Formula  System  Method  Remark  Result
AlF on Rh(100)  slab area 1.16 × 10⁻¹⁴ cm² per cell  r2SCAN+rVV10//rev-vdW-DF2  not checked against measurements  average E_ads at 12.0 adsorbates/nm², negative for exothermic adsorption -4.42 eV; average E_ads at 13.8 adsorbates/nm², negative for exothermic adsorption -4.30 eV
an adlayer of CH3 on Al/Cu-terminated η2-CuAl(001) (axes b < c < a)  1.23 nm² cell  r2SCAN+rVV10//rev-vdW-DF2  not checked against measurements  average E_ads at 0.8 adsorbates/nm², negative for exothermic adsorption -2.31 eV; average E_ads at 4.1 adsorbates/nm², negative for exothermic adsorption -2.22 eV; average E_ads at 5.7 adsorbates/nm², negative for exothermic adsorption -2.12 eV; average E_ads at 8.1 adsorbates/nm², negative for exothermic adsorption -2.02 eV; average E_ads at 8.9 adsorbates/nm², negative for exothermic adsorption -1.87 eV